Calculations on the (112̄0) surface of trigonal NiMg₂O₃ (P3̄m1) (6.0 Å thick) with HISS yield an E_vac − E_VBM of 5.75 eV.

With PBEsol, we obtain for the (110) surface of monoclinic K₃BAs₂ (C2/c) (6.3 Å thick) an E_vac − E_VBM of 2.99 eV.

Calculations on the (100) surface of CaFeO2Cl (C2/m) (4.7 Å film) with HSE06 (remark: not the ground state) yield an E_vac − E_VBM of 6.20 eV.

Calculations on lead substituting for tin in a sheet of HfSn₂F₈ (1 out of 8) with PBEsol (remark: doubtful) yield an E_vac − E_VBM of 6.38 eV.

With mBEEF, we obtain for an ultrathin sheet of monoclinic Sb₆S₄Te₅ (Cm) (layer count 1) (remark: doubtful) an E_vac − E_VBM of 5.46 eV.

Calculations on the (100) surface of orthorhombic AuRbSe (Cmcm) (6.8 Å thick) with HISS yield an E_vac − E_VBM of 5.27 eV.

With r2SCAN, we obtain for the (010) surface of monoclinic CdPb₃SSe₃ (Cm) (6.3 Å thick) an E_vac − E_VBM of 4.80 eV.

With HSE06, we obtain for the (010) surface of SnSi3 (Imm2) (6.6 Å film, hydrogen-capped) an E_vac − E_VBM of 4.78 eV.

Calculations on the (101) surface of Ga2Te5 (I4/m) (20.6 Å film) with HSE06 yield an E_vac − E_VBM of 5.57 eV.

With r2SCAN, we obtain for the (101) surface of tetragonal Rb₂TeCl₂Br₄ (I4/m) (6.1 Å thick) an E_vac − E_VBM of 6.34 eV.

With r2SCAN+D3(BJ)-ATM, we obtain for the (110) surface of orthorhombic Hg₂CdSe₂Te (Cmc2₁) (13.2 Å thick) an E_vac − E_VBM of 5.52 eV.

With r2SCAN+rVV10, we obtain for the (100) surface of NaNiO2 (Pmmn) (5.6 Å film) an E_vac − E_VBM of 4.23 eV.

With r2SCAN, we obtain for the (110) surface of tetragonal HfRb₄Te₄ (I4̄2m) (15.7 Å thick) an E_vac − E_VBM of 4.32 eV.

With HSE06, we obtain for the (100) surface of K2NiF4-type C2S (8.9 Å thick) an E_vac − E_VBM of 4.94 eV.

Calculations on the (010) surface of AgTlS (Pnma) (6.5 Å film) with r2SCAN yield an E_vac − E_VBM of 5.03 eV.

Calculations on the (100) surface of monoclinic SnGe₂ (C2/m) (6.3-Å-thick slab passivated with hydrogen) with PBEsol+D3(BJ) yield an E_vac − E_VBM of 4.50 eV.

Calculations on the (100) surface of In2GaP2As (I-4m2) (8.2 Å film) with LDA yield an E_vac − E_VBM of 5.13 eV.

Calculations on the (110) surface of rhombohedral GaNiO₃ (R3̄) (8.0 Å thick) with HSE03 yield an E_vac − E_VBM of 8.45 eV.

With vdW-DF, we obtain for the (100) surface of monoclinic Al₃In₂P₂As₃ (C2) (9.1 Å thick) an E_vac − E_VBM of 4.52 eV.

With PBEsol, we obtain for the (001) surface of KHgSe (C2/m) (14.5 Å film) an E_vac − E_VBM of 3.29 eV.

With HSEsol, we obtain for an ultrathin sheet of trigonal P₂WO₈ (P3̄m1) (2-layer stack) an E_vac − E_VBM of 11.05 eV.

With PBEsol, we obtain for an ultrathin sheet of arsenic selenide an E_vac − E_VBM of 5.31 eV.

With r2SCAN+rVV10, we obtain for the (11-20) surface of LaPtSbO6 (P312) (5.3 Å film) an E_vac − E_VBM of 6.38 eV.

Calculations on the (112̄0) surface of rhombohedral SrBaSeTe (R3m) (4.6 Å thick) with PBEsol+D3(BJ) yield an E_vac − E_VBM of 4.51 eV.

Calculations on the (010) surface of BiTaO4 (Cm) (5.9 Å film) with r2SCAN yield an E_vac − E_VBM of 5.74 eV.

With TASK, we obtain for the (010) surface of monoclinic strontium tellurate (P2/c) (18.1 Å thick) an E_vac − E_VBM of 5.59 eV.

With r2SCAN, we obtain for the (001) surface of monoclinic Pb₃S₂Br₂ (C2/m) (7.6 Å thick) an E_vac − E_VBM of 5.76 eV.

With HISS+SOC, we obtain for the (010) surface of orthorhombic Pb₃TeO₄I₂ (Amm2) (11.4 Å thick) an E_vac − E_VBM of 7.17 eV.

With LDA, we obtain for the (11-20) surface of InAl2PSb2 (P3m1) (8.5 Å film) an E_vac − E_VBM of 5.09 eV.

With HSE03, we obtain for the (010) surface of monoclinic In₃AsS₃ (Cm) (4.0 Å thick) (remark: doubtful) an E_vac − E_VBM of 6.19 eV.

Calculations on the (101̄0) surface of hexagonal Zn₂BeSTe₂ (P6₃mc) (3.5 Å thick) with r2SCAN yield an E_vac − E_VBM of 5.43 eV.

With SCAN+rVV10, we obtain for the (010) surface of orthorhombic gallium monoxide (Immm) (9.9 Å thick) an E_vac − E_VBM of 5.52 eV.